Simulation summary

crystal; symmetry; case; functional; remark; result
Sn3SeTe2; P-3m1; on the lattice of Ge3SeTe2; r²SCAN; -; "average nearest-neighbour interatomic distance 2.903 Å; ⟨d⟩ from the Sn site to its 6 NNs 2.927 Å"
NbVO4; Cmmm; +1.5% biaxial strain in the (001) plane; PBEsol; "not the ground state; doubtful"; N(E) within ~0.4 eV of E_F 0.675 states/eV per atom